Calculated properties

* Si4GeC in Pm: PET-MAD-S 1.6 (machine-learned potential) (remark: doubtful: the cell and its end members may not have kept one structure) enthalpy of mixing ΔH_mix from the Pm end members Si₂C and Si₂Ge 20.63 meV/atom
* Si₈GeC₃ in #6: GFN1-xTB (tight binding) (remark: doubtful: the cell and its end members may not have kept one structure) enthalpy of mixing ΔH_mix from the Pm end members Si₂C and Si₂Ge -49.48 meV/atom